1. A15 V3Pd (Pm-3n), Hf substituting for Pd, 1 in 8: AM05 DOS near E_F (about ±0.4 eV) 1.286 states/eV per atom